DFT results

GFN1-xTB (tight binding) run on Mo2NbS8W in P-6m2, #187 (remark: doubtful: it relaxed to a cell whose proportions differ from the given one's by over 8%) finished: bulk modulus K = 56 GPa
PBE+D4 run on Na in Im-3m, #229 finished: bulk modulus K = 8 GPa; vs lab value: bulk modulus = 6.3 GPa (293 K)
PET-MAD-S 1.6+D3(BJ) (machine-learned potential) run on S4Se4Sn3Ti in P3m1, #156 finished: bulk modulus K = 38 GPa
DFT (PBEsol) run on InP finished: bulk modulus K = 67 GPa; vs lab value: bulk modulus = 73 GPa
DFT (r2SCAN) run on Si2TiV in Pmmm, #47 finished: bulk modulus K = 156 GPa
PET-OMat-S (machine-learned potential) run on MnCuGa2 in P4/mmm finished: bulk modulus K = 111 GPa
PET-OMAD-S (machine-learned potential) run on MgO6Si2Zn in R3, #146 finished: bulk modulus K = 197 GPa
SevenNet-0 (machine-learned potential) run on AsBaCo2P in I4mm, #107 finished: bulk modulus K = 75 GPa